Computed values

Compound  Symmetry  Case  Functional  Remark  Electron band mass [m0]
C14H12N2O4  P-1  -0.8% biaxial strain in the (001) plane  HSE06+D3  doubtful: the cell may not be fully relaxed  2.86
HgPb3S3Se  R3m  -  TASK  -  0.28
CaSrSe4  P4/nbm  -  BLYP+D3  -  0.40
C9H6AuClN3PS3  P-1  at 6 GPa  r²SCAN+D4  doubtful  3.49
C24H14N2O2Te2  P21/c  -  HSE06+D3  doubtful: two programs disagree under rVV10  4.50
SnSc2MgO6  R3  -  MS-B86bl  -  0.56
Ga4SiC4  P63mc  +1.5% biaxial strain in the (0001) plane  PBEsol  -  0.26
Nb2SrBa3O9  P-3m1  -  r²SCAN+rVV10  doubtful: the result may have an error that comes from the set-up or the analysis  0.88